Simulation summary

the aqueous cleavage of the Si-O bond of SiF3-OSi(OH)3 (a cluster model of SiO2) by H2SO4 (3 further explicit waters, etchant at 1 mol/L, its parts already together, associative path) was studied in LC-ωPBE-D3(BJ)/SMD//B3LYP-D4 (remark: this method missed its lab check; the change with temperature is unreliable), where its lg(k/s⁻¹) per bond from Eyring theory at 80 °C and c(preassociated etchant) = 1 mol/L equals 2.1 and its lg(k/s⁻¹) per bond from Eyring theory at 160 °C and c(preassociated etchant) = 1 mol/L equals 2.0.